Calculated properties

ordered LiTa$_{0.5}$Nb$_{0.5}$O$_{2}$ [P-6m2] / r²SCAN / r2SCAN band gap without spin-orbit coupling 1.69 eV
C$_{10}$H$_{18}$BaN$_{2}$O$_{18}$ [C2/m] / r²SCAN / r2SCAN band gap without spin-orbit coupling 3.56 eV